Sc2Ge2Te5 (P-3m1) (-0.8% biaxial strain in the (10-10) plane) was studied in rev-vdW-DF2, where its theoretical lowest direct band-gap energy E_dir equals 0.703 eV.
Within GGA-PBE, YScAlN3 (No. 107) is found to have a theoretical lowest direct band-gap energy E_dir of 0.597 eV.
Within GGA-PBE, LaCoAl2 (No. 65) (+3% (001) biaxial strain) is found to have a maximum distance from Al to its first-shell neighbors of 2.696 Å and a strain perpendicular to the (001) plane of -4.776 %.
Within r²SCAN, Ba2ZrTiO6 (Fm-3m) is found to have a softest optical mode frequency at q = 0 (negative if unstable) of 120.3 1/cm.
PtAgCu4 (No. 8) was studied in EAM (force field), where its softest optical mode frequency at q = 0 (negative if unstable) equals 95.57 1/cm.
GaAl4P4As (R3m) (at 6 GPa) was studied in GFN1-xTB (tight binding), where its volume per atom equals 20.1 Å^3/atom.
Within SCAN, Fe2CS (No. 26) (remark: doubtful: it includes the strain energy of another functional's geometry) is found to have an E_f of 0.21 eV atom⁻¹.
Within GGA-PBEsol, rubidium cobalt fluoride (No. 221) is found to have a ρ_calc of 4.936 g/cm³, a mean nearest-neighbour (NN) spacing of 2.207 Å, a lattice parameter a of 4.077 Å and an average distance from the Co site to its 6 nearest neighbors of 2.038 Å. When it is measured, the density is 4.757 g/cm³ (perovskite (cubic), 295 K, X-ray) and a = 4.138 Å (cubic perovskite, 298 K).
Within r²SCAN, SnPbCd2Zn4Te8 (Pm) (-2.4% biaxial strain in the (010) plane) is found to have a lattice parameter a of 8.645 Å, a unit-cell edge length b of 4.531 Å, a cell parameter along the c axis of 13.12 Å, a ρ_calc of 5.988 g/cm³, a mean nearest-neighbour (NN) spacing of 2.700 Å and a shortest Te nearest-neighbour distance of 2.619 Å.
Within PET-MAD-S 1.6 (machine-learned potential), Cd5SSe4 (No. 71) is found to have a K_0 of 67 GPa.
Within GGA-PBE, B2 IrAl (Pm-3m) (remark: without LO-TO splitting) is found to have a highest phonon wavenumber at q = 0 (without LO–TO splitting) of 281 1/cm.
Within GGA-PBE, Co4HfZrSi4 (No. 12) (-0.75% (100) biaxial strain) is found to have a theoretical band-gap energy of 0.00 eV.
Within HSE06@PBE, a sheet of MoCl3 (remark: not the ground state) is found to have an ionization energy of 5.83 eV.
Within PET-OMAD-S (machine-learned potential), RuCu (Pm-3m) is found to have a volume per atom of 12.4 Å^3/atom.
NbMoN2 (No. 174) was studied in GGA-PBEsol, where its E_f equals -0.86 eV atom⁻¹.
AlBP2 (No. 12) was studied in DFT-LDA, where its E_f equals -0.06 eV atom⁻¹.